Simulation summary

monoclinic Ca3ZrSi2O9 [No. 14] | r2SCAN meta-GGA | electron effective mass at 11° from [101] 11 m_0 | conduction-band effective mass along b 21 m_0 | electron effective mass at 24° from the a axis 29 m_0
triclinic C8H24La2O20P4 [No. 2] | r²SCAN+rVV10 | electron effective mass at 14° from the a axis 6.5 m_0 | effective mass of electrons (10° from the normal to the a–c plane) 11 m_0 | electron effective mass at 10° from the c axis 13 m_0
monoclinic Cs2MgCd2Se4 [No. 12] | r²SCAN+rVV10 | electron effective mass at 5° from the a axis 0.21 m_0 | conduction-band effective mass along b 0.23 m_0 | electron effective mass at 5° from c* 0.28 m_0
LuYO3 [P63/mmc] | r2SCAN meta-GGA | electron effective mass in the ab plane 0.39 m_0 | c-axis electron effective mass 0.65 m_0
triclinic Sr10Mg2Fe3Mo5O30 [No. 2] | r²SCAN+U | m_e* along [01−1] 1.3 m_0 | electron mass in a direction 28° away from the perpendicular to the b–c plane 38 m_0
orthorhombic RbLi2Br3 [No. 71] | r²SCAN+rVV10 | effective electron mass in the a direction 0.36 m_0 | c-axis electron effective mass 0.37 m_0 | conduction-band effective mass along b 0.39 m_0
monoclinic Tl2CeUS4 [No. 10] | r²SCAN+rVV10 | electron effective mass at 12° from [101] 2.7 m_0 | conduction-band effective mass along b 3.0 m_0 | electron effective mass at 7° from [10−1] 6.5 m_0
monoclinic La2MnVO6 [No. 14] | r²SCAN+U | conduction-band effective mass along b 1.4 m_0 | electron effective mass at 27° from c* 1.5 m_0 | electron effective mass at 27° from the a axis 14 m_0
rhombohedral Ba4CaMn2MoO12 [No. 160] | r²SCAN+U | electron effective mass in the ab plane 5.9 m_0 | c-axis electron effective mass 48 m_0
triclinic C10H28Cl4P4Si [No. 2] | r²SCAN+rVV10 | electron effective mass at 3° from [111] 0.99 m_0 | electron effective mass at 12° from [1−11] 1.4 m_0 | electron effective mass at 17° from [10−1] 6.8 m_0
monoclinic C13H18N4O3 [No. 15] | r²SCAN+rVV10 | c-axis electron effective mass 2.8 m_0 | conduction-band effective mass along b 6.0 m_0 | effective electron mass along a* 15 m_0
orthorhombic Sr4(CN2)N2 [No. 62] | r2SCAN meta-GGA | conduction-band effective mass along b 0.39 m_0 | c-axis electron effective mass 0.52 m_0 | effective electron mass in the a direction 0.57 m_0
orthorhombic CsNaPdSb2 [No. 63] | r²SCAN+rVV10 | effective electron mass in the a direction 0.62 m_0 | c-axis electron effective mass 0.69 m_0 | conduction-band effective mass along b 1.0 m_0
K3La2SmS6 [C2/m] | r²SCAN+rVV10 | conduction-band effective mass along b 0.62 m_0 | electron effective mass at 6° from the a axis 0.63 m_0 | electron effective mass at 6° from c* 0.71 m_0
rhombohedral La3AsO3 [No. 148] | r2SCAN meta-GGA | electron effective mass in the ab plane 0.49 m_0 | c-axis electron effective mass 1.0 m_0
Ca4AsS2Cl [I4/mmm] | r2SCAN meta-GGA | electron effective mass in the ab plane 0.39 m_0 | c-axis electron effective mass 0.53 m_0
rhombohedral Rb3Tb3TeS8 [No. 166] | r²SCAN+rVV10 | electron effective mass in the ab plane 0.39 m_0 | c-axis electron effective mass 1.4 m_0
monoclinic C14H14S2 [No. 14] | r²SCAN+rVV10 | electron effective mass at 11° from the a axis 2.6 m_0 | conduction-band effective mass along b 3.9 m_0 | electron effective mass at 11° from c* 4.5 m_0
triclinic Ca2Cu(Te2O4F2)(TeO3)2 [No. 2] | r2SCAN meta-GGA | electron effective mass at 14° from the a axis 44 m_0
K3Mo2O6F3 [P63/mmc] | r2SCAN meta-GGA | electron effective mass in the ab plane 3.9 m_0 | c-axis electron effective mass 18 m_0
monoclinic SrErF5 [No. 15] | r2SCAN meta-GGA | conduction-band effective mass along b 0.67 m_0 | effective electron mass along a* 0.70 m_0 | c-axis electron effective mass 0.84 m_0
monoclinic KSn3Br7 [No. 12] | r²SCAN+rVV10 | electron effective mass at 5° from [101] 0.26 m_0 | conduction-band effective mass along b 0.35 m_0 | electron effective mass at 21° from the c axis 2.4 m_0
monoclinic BaTe2F10 [No. 15] | r²SCAN+rVV10 | conduction-band effective mass along b 1.1 m_0 | electron effective mass at 5° from the c axis 1.2 m_0 | electron mass in a direction 5° away from the perpendicular to the b–c plane 2.4 m_0
orthorhombic Np2ClF5 [No. 71] | r2SCAN meta-GGA | effective electron mass in the a direction 32 m_0
monoclinic Ca2Y3NpN6 [No. 12] | r2SCAN meta-GGA | conduction-band effective mass along b 0.38 m_0 | electron effective mass at 10° from [101] 0.39 m_0 | electron effective mass at 10° from [10−1] 1.6 m_0
monoclinic NaMgMnCl6 [No. 15] | r²SCAN+U | conduction-band effective mass along b 4.4 m_0 | electron effective mass at 10° from [101] 17 m_0
trigonal MgCdMnF6 [No. 163] | r²SCAN+U | electron effective mass in the ab plane 0.53 m_0 | c-axis electron effective mass 0.58 m_0
orthorhombic Rb2MoO2F4 [No. 36] | r2SCAN meta-GGA | c-axis electron effective mass 36 m_0 | conduction-band effective mass along b 47 m_0 | effective electron mass in the a direction 50 m_0
triclinic Y7Cu3Te12 [No. 1] | r²SCAN+rVV10 | electron effective mass at 7° from the a axis 0.37 m_0 | effective mass of electrons (4° from the normal to the a–c plane) 0.40 m_0 | electron effective mass at 7° from c* 0.45 m_0
tetragonal Tl4SnTe3 [No. 140] | r²SCAN+rVV10 | electron effective mass in the ab plane 0.22 m_0 | c-axis electron effective mass 0.040 m_0
orthorhombic Fr2Sb3 [No. 69] | r²SCAN+rVV10 | conduction-band effective mass along b 1.8 m_0 | effective electron mass in the a direction 2.0 m_0 | c-axis electron effective mass 2.2 m_0
rhombohedral NaAg2LaCl6 [No. 148] | r²SCAN+rVV10 | electron effective mass in the ab plane 5.7 m_0 | c-axis electron effective mass 8.3 m_0